Calculated properties

At the DD-PBE0 on HSE06 geometries level, the S–vacancy complex (S_O–V_Si) in quartz (SiO2) (space group P3221) (charge -1, spin 1/2, about C1 symmetry, nucleus: Si with 4 O at 1.62 to 1.83 Å and 1 S at 2.26 Å, 2.26 Å from the atom with the most spin) (remark: this charge is never the stable one; the isotropic part lacks core polarization) shows a Fermi-contact hyperfine coupling a for silicon-29 of 19.5 MHz and a silicon-29 dipolar hyperfine coupling constant (A∥ − A_iso)/2 of -1.04 MHz.
At the harmonic transition-state theory on r²SCAN+rVV10//rev-vdW-DF2 level, Ti(CH3)Cl2(ads) → TiCl2(ads) + CH3(ads) on mixed-terminated (Si/Ti) Ti5Si3(0001) (remark: the same calculation in rev-vdW-DF2 missed its lab check on barriers; run without spin, with rev-vdW-DF2's change with spin added; the program warned about an electronic state) shows a lg(k_fwd/s⁻¹) at 200 °C of 5.2, a lg(k_fwd/s⁻¹) at 300 °C of 6.4, a lg(k_fwd/s⁻¹) at 400 °C of 7.3 and a log10 kb (s⁻¹ per site, unit coverages) at 300 °C of 1.9.
According to DFT (r2SCAN), an O atom (bonded to 1 Ga and 2 Zn; 2.74 Å from the defect) at an O vacancy with one H 4.1 Å away (charge -1; as H on metal; the missing O was bonded to 2 Ga and 1 Zn; the metals nearest to the vacant site are Zn at 1.3 Å, Ga at 1.4 Å, Ga at 2.5 Å, Ga at 3.3 Å and Ga at 3.7 Å) in amorphous Ga-Zn-O with Ga:Zn = 2:1 (remark: not checked against measurements; a learned potential made the glass; metals trap two of the electrons; includes a lasting rearrangement of the glass; without the cell's charged background, about 0.2 eV higher per unit of positive charge; with the core hole its sign may differ) has an initial-state O 1s binding energy relative to the average for oxygen in the defect-free film of -0.56 eV and an initial-state O 1s core-level binding energy shift relative to the same atom in the defect-free structure of 0.07 eV.
At the ωB97X-D3(BJ) level, the product complex of the gas-phase oxygen transfer IrCl(CO)2 + N2O → IrOCl(CO)2 + N2 (singlet) shows a N–O distance (bond broken in the reaction) of 3.70 Å, a Mayer bond order for the nitrogen–oxygen bond that undergoes cleavage in the reaction of 0.00, an Ir–O distance (bond formed in the reaction) of 1.73 Å and a MBO of the Ir–O bond that forms in the reaction of 1.85.
According to DFT (PBEsol), perovskite (BaTiO3)_8 containing 1 Ba-site La and 1 O-site N (zero-stress geometry with Cm symmetry, lowest-energy atomic arrangement found, axes chosen so that apc ≤ bpc ≤ cpc) (remark: the same calculation in r2SCAN+rVV10 missed its lab check; the cell is polar, so this may be a frozen ferroelectric's response) has a soft-mode wavenumber along a of 70 1/cm, a soft-mode frequency (E ∥ b) of 70 1/cm, a wavenumber of the soft transverse optical phonon polarised along c of 73 1/cm, a ratio of the soft-mode dielectric strength to the ionic permittivity along a of 0.19, a relative contribution of the soft mode to the lattice dielectric constant along b of 0.19 and a relative contribution of the soft mode to the lattice dielectric constant along c of 0.13.
According to HSE06 on r²SCAN geometries, a Ga atom (bonded to 4 O; to 5 O without the defect; 2.31 Å from the defect) at an O vacancy with two H 4.2 and 7.2 Å away (charge +2; as one H on metal and a hydroxyl; the missing O was bonded to 3 Ga; the metals nearest to the vacant site are Ga at 1.9 Å, Ga at 2.2 Å, Ga at 2.3 Å, Ga at 3.0 Å and Ga at 3.0 Å) in amorphous In-Ga-O with In:Ga = 1:5 (remark: such values missed their lab check; a learned potential made the glass) has a ⁷¹Ga C_Q of 31.5 MHz.
According to hybrid DFT (HSE06), a regular Si-N bond near the interface of nitrided SiO2 on the polar faces of 4H-SiC (0.3 Å into the amorphous SiO2 from interface 1, the Si face, (0001), of 4H-SiC against nitrided SiO2, total charge 0, reaction: Si-N + HF → Si-F + H-N) (remark: one path at one site in one model; an end point may not be fully relaxed; not checked against measurements) has an EFS relative to neutral site + HF(g) of 1.10 eV.
According to DFT (r2SCAN), an O atom (bonded to 2 Ga and 2 Zn; 3.02 Å from the defect) at an O vacancy (charge 0; the missing O was bonded to 3 Ga; nearest metals Ga at 1.5 Å, Ga at 1.8 Å, Ga at 2.4 Å, Zn at 3.2 Å and Ga at 3.5 Å) in amorphous Ga-Zn-O with Ga:Zn = 5:1 (remark: not checked against measurements; a learned potential made the glass; with the core hole its sign may differ) has an initial-state O 1s binding energy relative to the average for oxygen in the defect-free film of 0.07 eV and an initial-state O 1s core-level binding energy shift relative to the same atom in the defect-free structure of -0.04 eV.
According to r²SCAN+rVV10, polar orthorhombic (Pca21) ZrO2 with Zn on 6.25% of the cation sites and Mo on 6.25% of the cation sites (stress-free, one quasi-random Zr28Zn2Mo2O64 cell, lowest unconstrained path found for polarization reversal in 32 formula units) (remark: the saddle is unconfirmed) has a transition-state volume per cation of 34.17 Å^3 and a calculated energy band gap (at the transition state) of 2.52 eV.
At the LAK on r²SCAN geometries level, an O atom (bonded to 3 Ga; 2.79 Å from the defect) at an O vacancy (charge +2; the missing O was bonded to 3 Ga; nearest metals Ga at 1.8 Å, Ga at 2.5 Å, Ga at 2.5 Å, Ga at 2.5 Å and Ga at 3.1 Å) in amorphous Ga2O3 (remark: such values missed their lab check; a learned potential made the glass; includes a lasting rearrangement of the glass) shows a ¹⁷O C_Q of 4.96 MHz.
At the r²SCAN ΔSCF on r²SCAN+rVV10 geometries level, a surface Ru atom (bonded to 9 Ru, and to Cl of the adsorbate; level with the adsorbate-free surface's top heavy atom; one of 7 alike) beside reacted WCl6 (split into Cl4W (on Ru) and 2 × Cl (on Ru)) on pristine Ru(0001) (areal coverage of 0.99 per square nanometer) (remark: its lab check passed, but had no case like this; other products may be lower) shows an EB(Ru 3d5/2) (EF = 0, calibrated to one experimental line) of 279.72 eV, a ΔEB(Ru 3d5/2) relative to the substrate line of -0.28 eV, an initial-state component of the Ru 3d5/2 binding energy shift with respect to the substrate line of -0.24 eV and a Ru 3d5/2 core-level shift from the substrate line (final-state part only) of -0.04 eV.
According to r²SCAN+rVV10, trisilylamine adsorbed on fluorinated rutile TiO2(110), with 5.2 terminal F and 5.2 bridging F per nm² (coverage 0.87 per nm², intact) (remark: the gap nearly closes, so it's sensitive to the cell and method; the surface is metastable, as it has a lower form; at best metastable, as a reacted form is lower in r2SCAN+rVV10) has a Q_Bader(adsorbate), net of 0.10 e and a ΔE_vac on adsorption of -0.16 eV.
According to HSE06 on r²SCAN geometries, a Zn atom (bonded to 4 O; 2.68 Å from the defect) at an O vacancy with one H 2.1 Å away (charge -1; as H on metal; the missing O was bonded to 2 In and 2 Zn; the metals nearest to the vacant site are In at 1.4 Å, Zn at 2.2 Å, Zn at 2.6 Å, Zn at 2.7 Å and In at 2.7 Å) in amorphous In-Ga-Zn oxide (In:Ga:Zn = 5:1:6) (remark: such values missed their lab check; a learned potential made the glass; the structure isn't a minimum in HSE06; it may ionize in a larger cell; metals trap two of the electrons, and in HSE06 such forms are almost never as stable as charge +1; the sign means little, as η is near 1) has a ⁶⁷Zn quadrupolar coupling constant C_Q of 13.1 MHz.
At the r²SCAN on r²SCAN+rVV10 geometries level, one Kr atom in amorphous-phase TiSi2O6 (at one cell's bottleneck, in a ring of 4 Ti, 4 Si and 8 O atoms, centred 1.81 Å from the nearest atom of the undisturbed glass, closest contact Kr to O 2.78 Å) (remark: not checked against measurements; a learned potential made the glass; bonds of the glass change) shows a permeation activation energy EP (maximum along the most favorable pathway through the glass, measured from the free gas) of 2.31 eV and a migration barrier from the lowest-energy site to the highest saddle point on the most favorable path through the glass of 2.35 eV.
At the harmonic transition-state theory on optB88-vdW//rev-vdW-DF2 level, the reaction Ir(C2H4)2(Cp)* → Ir(C2H4)(Cp)* + C2H4* on Ir(211) precovered with 1.6 (Cp) per nm² (1.82 nm² of surface per periodic cell) (remark: the same calculation in rev-vdW-DF2 missed its lab check on clean surfaces' barriers; an adsorbate's ring lies on the surface, and has nearly left its metal; may be too fast, as any rise to the separated fragments isn't counted) shows a lg(k_fwd/s⁻¹) at 200 °C of 7.9, a lg(k_fwd/s⁻¹) at 300 °C of 8.9 and a lg(k_fwd/s⁻¹) at 400 °C of 9.5.
At the one-shot HSE06 on r²SCAN+rVV10 orbitals and geometries level, a Pca2_1 ZrO2 (101) slab in vacuum (8 cation layers) (polar axis [001], clean surfaces, cell relaxed in plane, unrelaxed areas, surfaces named by the polarization before relaxation) (remark: not checked against measurements; the film left that phase as it relaxed, and what it became depends on the search; the k-mesh can miss a band edge) shows an ionization energy of the negative polar surface of 6.68 eV, an electron affinity χ of the positively poled surface of 1.45 eV, an electron affinity (negative polarization face) of 1.44 eV and a calculated energy band gap (counting any surface states) of 5.23 eV.
According to DD-PBE0 on HSE06 geometries, F on O's site next to N on O's site in HfZrO4 (space group Pc) (polar orthorhombic phase, Hf and Zr in alternate (001) planes, charge -1, spin 1/2, on the O site with 1 Hf and 2 Zr at a mean 2.11 Å and the O site with 2 Hf and 2 Zr at a mean 2.19 Å, about C1 symmetry, nucleus: F with 2 Zr at 2.17 to 2.33 Å and 1 Hf at 2.25 Å, part of the defect, 2.17 Å from the atom with the most spin) has an isotropic ¹⁹F hyperfine coupling constant of -3.08 MHz, an anisotropic hf coupling A_aniso of ¹⁹F (A∥ = A_iso + 2A_aniso) of 8.56 MHz and a spin density integrated over the atom's Voronoi cell of 0.017 electrons.
According to r²SCAN+rVV10, zb-GaN (F-43m) (110) free-standing film of 10 cation layers (indexed with a = 4.5 Å, b = 4.5 Å, c = 4.5 Å, (2×2) slab, each surface with 6 adsorbed H2O per 57 Å²) (remark: not checked against measurements) has a surface stress along the 6.37 Å cell edge (tensile positive) of 0.14 N/m, an in-plane surface stress normal to the 6.37 Å lattice vector (positive = tensile) of -0.33 N/m and an absolute off-diagonal component of the surface stress tensor, with one axis along the 6.37 Å cell edge of 0.11 N/m.
At the PBEsol ΔSCF on r²SCAN+rVV10 geometries level, a C atom (in C4H12N2Si; bonded to 3 H and N; one of 3 alike) of the adsorbed product of the step N-SiH(NMe2)2* + H → N-SiH(NMe2)(NMeCH2)* + H2 (earlier: SiH(NMe2)3 binds at N-H and loses NMe2 as HNMe2) on β-Si3N4(0001) with 6.0 NH2 and 6.0 NH per nm² (coverage 0.67 per nm²) (remark: its lab check passed, but had no case like this; the product may have lower forms) shows a C 1s binding energy (referenced to the vacuum level of the adsorbate-free surface, calibrated to one measured line) of 290.09 eV.
At the HSE06-D3(BJ)//r²SCAN+rVV10 level, the etch step *AsH + HF(g) → F (on 1 Ga) + *AsH-H (HF splitting its H-F bond; once the site has reacted with 1 HF) on clean GaAs(110) surface (computational cell spanning 1.35 nm² in the surface plane) (remark: not checked against measurements) shows a reactant adsorption energy (negative if bound) of -0.84 eV and a reaction energy from separated reactants to product of 0.07 eV.
According to r²SCAN on r²SCAN+rVV10 geometries, a surface F atom (bonded to 2 Hf, and to Zr of the adsorbate; 0.4 Å below the adsorbate-free surface's top heavy atom; F-Hf 2.05 to 2.57 Å, F-adsorbate Zr 2.50 Å) beside intact adsorbed Zr(NMe2)4 on fluorinated (-111) facet of m-HfO2 (θ_F = 18.3 nm⁻²) (areal coverage of 0.76 per square nanometer) (remark: the surface is metastable, as it has a lower form; a bond of the surface opens) has a ground-state QTAIM charge of F of -0.76 e and a Bader charge on F in the core-hole state, including the charge of the hole of -0.04 e.
According to r²SCAN+rVV10, the reaction Y-O + HBr → Y-Br + H-O of one molecule with one Y-O bond in amorphous-phase Y2O3 (one 2.2 Å bond, chosen for its low-lying saddle point, between the attacked Y (bonded to 6 O) and the leaving O (bonded to 4 Y, at 92°, 113° and 136° to the bond)) (remark: this method missed its lab check on reaction energies; a learned potential made the glass; other bonds change too; the search is unsure in glasses with a metal; the molecule falls apart with no barrier; includes a lasting rearrangement of the glass) has a ΔG of reaction at 25 °C, 1 bar per gas of -0.74 eV, a ΔG of reaction at 400 °C, 1 bar per gas of -0.14 eV and a ΔG of reaction at 900 °C, 1 bar per gas of 0.64 eV.
According to HSE06 on r²SCAN geometries, an O atom (bonded to 2 In and 1 Ga; 3.12 Å from the defect) at interstitial H (charge -1; as a hydroxyl; nearest metals Zn at 2.4 Å, In at 2.7 Å, In at 3.1 Å, Ga at 3.1 Å and Ga at 3.2 Å) in amorphous In-Ga-Zn oxide (In:Ga:Zn = 4:1:1) (remark: such values missed their lab check; a learned potential made the glass; it may ionize in a larger cell; metals trap two of the electrons, and in HSE06 such forms are almost never as stable as charge +1; includes a lasting rearrangement of the glass) has a ¹⁷O C_Q of 6.27 MHz.
According to RPBE on r²SCAN geometries, vacancy-mediated Ga diffusion in HfN (space group Fm-3m) (on the Hf sublattice, in a pair with one Hf vacancy) (remark: not checked against measurements) has a solute–vacancy binding enthalpy at 0 K (positive when the pair is bound) of 0.20 eV.
According to optB88-vdW//rev-vdW-DF2, the reaction Rh(C2H4)2(acac)* → Rh(CH3C(O)CHC(CH2)O)(C2H4)2* + H* on Rh(111) precovered with 5.1 C2H5 per nm² (1.57 nm² cell, acac: acetylacetonate) (remark: the same calculation in rev-vdW-DF2 missed its lab check on clean surfaces' barriers; the barrier may be too high, as the path starts above the reactants' lowest state; it binds differently on the clean surface) has a difference in gas-referenced transition-state energy between the covered and clean surfaces (covered − clean) of 2.53 eV.
According to r²SCAN on r²SCAN+rVV10 geometries, an S atom (bonded to H and C, and to Ge of the surface) of intact adsorbed MeSH on bare Ge(100), with buckled dimers (p(2×2)) (coverage 0.78 per nm²) has a ground-state QTAIM charge of S of 0.00 e.
At the DFT (r2SCAN) level, an N atom (bonded to 5 Ti at 2.05 to 2.15 Å and 1 Al at 2.32 Å; bonded to the added Al; in the electrode's outer plane) at Al on Zr's site (2.4 Å into the monoclinic ZrO2(010) from the electrode's outer plane) in a stack of m-ZrO2(010) with TiN(001) top and bottom electrodes (remark: one small model of the interface; the stack has a lower, rebuilt form; includes a wider rearrangement of the stack; the stack's own moments are left out) shows a ground-state QTAIM charge of N of -1.82 e.
According to r²SCAN-D4//ωB97X-D3(BJ), the formation of PtCl(CO)2 and GeH3Cl from PtCl2(CO)2 and GeH3 via gas-phase abstraction (remark: the same calculation in ωB97M-V missed its lab check on transition metals' reaction enthalpies; strong spin-orbit coupling is left out) has an enthalpy change from reactants to products at 298 K of -77.4 kJ/mol.
According to hybrid DFT (HSE06), a Ni-on-Mg substitution (Ni_Mg) in B1 MgO (M_tot = 1 μ_B at q = +1, M_tot = 2 μ_B at q = 0) (remark: the carrier changes its orbital on the way; such barriers missed their lab check, and real ones can be far lower) has a classical electron capture barrier at charge +1 from the configuration coordinate diagram of 2.31 eV and a Marcus-theory energy barrier to hole capture, initial charge 0 of 0.03 eV.
According to DFT (r2SCAN), an O atom (bonded to 1 In and 2 Ga; 2.69 Å from the defect) at an O vacancy holding one H (charge -1; as H on metal; the missing O was bonded to 3 Ga and 1 Zn; nearest metals Ga at 1.5 Å, Ga at 1.8 Å, Zn at 2.2 Å, Ga at 2.4 Å and Zn at 3.4 Å) in amorphous 1:4:1 indium-gallium-zinc oxide (remark: such values missed their lab check; a learned potential made the glass; it may ionize in a larger cell; metals trap two of the electrons, and in HSE06 such forms are almost never as stable as charge +1) has a ¹⁷O C_Q of 3.76 MHz and a ηQ of 0.87.
According to LC-ωPBE-D3(BJ)/SMD//B3LYP-D4 with no outer waters, the aqueous conversion of [Mn(C2H7O7P2)(H2O)4]⁺ (octahedral, sextet, ligand bound by 2 phosphoryl O, protonated at alcohol O and phosphoryl O ×3) to [Mn(C2H7O7P2)(H2O)5]⁺ (octahedral, sextet, ligand bound by 1 phosphoryl O, protonated at alcohol O and phosphoryl O ×3) (balanced by liquid water; ligand, in any protonation state: 1-hydroxyethane-1,1-diphosphonate) (remark: not checked against measurements) has a ΔG⦵ at 25 °C of 15.0 kJ/mol.
At the binary-encounter-Bethe (BEB) theory on G0W0 levels//ωB97X-D3(BJ) level, gaseous B(O)Me (name: methyloxoboron) (remark: not checked against measurements) shows a total ionisation cross section σ_ion for 15 eV electrons of 0.270 Å², a total ionisation cross section σ_ion for 20 eV electrons of 1.56 Å², a total ionisation cross section σ_ion for 30 eV electrons of 3.60 Å², a total ionisation cross section σ_ion for 50 eV electrons of 5.46 Å², a total ionisation cross section σ_ion for 70 eV electrons of 5.98 Å² and a total ionisation cross section σ_ion for 100 eV electrons of 5.98 Å².